First-principles data

- Ga1 Pt6 Zr1 [P4/mmm]: r2SCAN net moment 0.00 μB per atom
- Ga1 Li1 O2 [Pna21]: r2SCAN+rVV10 net moment 0.00 μB per atom
- ZnS [P6222]: HSE06+D3 net moment 0.00 μB per atom
- C4 Mn3 Na1 O12 [C2]: r2SCAN+U net moment 0.70 μB per atom
- Pd12 Te1 [R-3]: PBEsol net moment 0.00 μB per atom
- ScInTe3 [R3m]: HSE06 net moment 0.00 μB per atom
- In2 Mg1 Sc5 [P4/mmm]: r2SCAN net moment 0.00 μB per atom
- Hf2 Sn1 [P63/mmc]: r2SCAN+rVV10 net moment 0.00 μB per atom
- Sb1 Sc2 Te1 [P4/mmm]: r2SCAN+rVV10 net moment 0.00 μB per atom
- Ag2 Cd1 S4 Si1 [Pc]: r2SCAN+rVV10 net moment 0.00 μB per atom
- Mo1 V3 [Fm-3m]: r2SCAN net moment 0.00 μB per atom
- Rb1 S2 Sc1 [P63/mmc]: r2SCAN net moment 0.00 μB per atom
- Ti3GeN2 [P63/mmc]: r2SCAN net moment 0.00 μB per atom
- Al1 C1 Ti3 [P4/mbm]: r2SCAN net moment 0.00 μB per atom
- Os3 Te8 [R-3]: r2SCAN+rVV10 net moment 0.00 μB per atom
- Ba2Sn2Bi [Cmmm]: r2SCAN+rVV10 net moment 0.00 μB per atom